DFT results

PET-OMat-S (machine-learned potential) gives Hf4ZrC5 (space group I4/mmm) (biaxially strained by -0.75% in the (001) plane) a strain energy of 2.427 meV/atom and a mean in-plane stress σ∥ (positive = tensile) of -4.169 GPa. PET-OMAD-S (machine-learned potential) predicts that GaAlN2 (space group P4/mmm) (uniaxial [001] strain of -3%) has a strain energy of 7.533 meV/atom and an axial stress under uniaxial loading (tensile positive) of -9.604 GPa. SevenNet-l3i5+D3(BJ) (machine-learned potential) predicts that Bi5SbSe4Te5 (space group Cm) (under biaxial strain of +2.4% in the (001) plane, other dimensions fixed) has a strain energy of 9.283 meV/atom and a mean in-plane stress σ∥ (positive = tensile) of 1.902 GPa. PBE predicts that hexagonal-diamond Ge (space group P63/mmc) (uniaxial [11-20] strain of -1.5%) has a strain energy of 2.066 meV/atom and an axial stress under uniaxial loading (tensile positive) of -1.868 GPa.